Simulation summary

With r²SCAN+D3(BJ), we obtain for Nb2VS2Se4 [#156] an energy of formation of -0.97 eV per atom.
Calculations on In2Cu2Sn3 [I4/mmm] with HSE06 yield a calculated band gap of 0.00 eV.